Computed values

Q: What does r2SCAN+rVV10 with HSE06 band edges give for Sb2Se3(101) (Pnma)/CeO2(110) (Fm-3m)?
A: The hole barrier from the film into the substrate is 0.58 eV and the electron barrier from the substrate into the film is -1.56 eV.

Q: What does r2SCAN+rVV10 give for BaHI(001) (P4/nmm)/GaN(110) (F-43m)?
A: The interface separation energy is 0.54 J/m^2, the smallest cross-interface atomic separation is 2.82 Å and the interface dipole potential step ΔV is -0.53 eV.

Q: What does r2SCAN with HSE06 band edges give for the Be/BAs(110) metal-semiconductor junction (remark: this method failed a lab check: a barrier's change between two contacts on one III–V crystal; this method failed a lab check: a barrier's change between two nitrides or other such compounds on Si or Ge)?
A: The Schottky barrier to the conduction band is 1.24 eV and the Schottky barrier to the valence band is 0.52 eV.

Q: What does r2SCAN+rVV10 give for TiH2(101) (I4/mmm)/Ba2PdF6(111) (Cmce) (remark: this method failed a lab check: work of separation)?
A: The interface separation energy is 0.87 J/m^2.

Task: estimate the r2SCAN+rVV10 result for TiAl(101)/NiSi(011).
Answer: separation between the metal and substrate slabs 1.87 Å

Task: estimate the r2SCAN+rVV10 result for Pr2O2Se(0001) (P-3m1)/Te2O5(001) (P21).
Answer: interface separation energy 0.85 J/m^2, smallest cross-interface atomic separation 2.13 Å and interface dipole potential step ΔV -1.41 eV

Q: What does r2SCAN+rVV10 give for P4mm PbTiO3(100) on Pnnm FeP2(101)?
A: The interface separation energy is 1.75 J/m^2, the smallest cross-interface atomic separation is 1.68 Å and the interface dipole potential step ΔV is -0.70 eV.

Task: estimate the r2SCAN with HSE06 band edges result for the interface between crystalline ScZrC2 and a-HfO2, with 7 O/nm² at the interface (remark: a learned potential made the glass; doubtful).
Answer: Schottky barrier to the valence band 3.285 eV

Q: What does a dielectric-dependent hybrid + SOC give for the interface of LaAlO3 with AgSbO3 grown on LaAlO3(001) (remark: this method failed a lab check: barrier for electrons)?
A: The electron barrier from the first layer into the second layer is -3.715 eV.

Q: What does r²SCAN give for the interface between Nb3Be and a-HfO2 (remark: a learned potential made the glass)?
A: The electrode work function (WF) after interface cleavage is 3.882 eV and the W_sep (unrelaxed) is 3.174 J/m^2.

Task: estimate the r2SCAN+rVV10 with HSE06 band edges result for Pt(001)/quartz-structured GeO2(0001).
Answer: Schottky barrier to the conduction band 1.13 eV

Q: What does r2SCAN with HSE06 band edges give for the MgRh/SiGe(110) metal-semiconductor junction (remark: this method failed its lab check)?
A: The Schottky barrier to the conduction band is 0.78 eV and the Schottky barrier to the valence band is 0.25 eV.